Q: What does LAK ΔSCF on r2SCAN geometries give for an O atom (of a hydroxyl; neighbours In at 2.08 Å (which has 4 O), In at 2.18 Å (6 O); H at 0.977 Å; 0.98 Å from the defect) at interstitial H (charge -1; as a hydroxyl; nearest metals In at 2.6 Å, Zn at 2.7 Å, In at 2.7 Å, Ga at 3.0 Å and Ga at 3.1 Å) in a-InGaZnO4 (low density, 4.75 g/cc) (remark: a learned potential made the glass; metals trap two of the electrons, and in HSE06 such forms are almost never as stable as charge +1; without the cell's charged background, about 0.2 eV higher per unit of positive charge)?
A: The O 1s core-level binding energy shift relative to the O average in the defect-free film is 1.23 eV.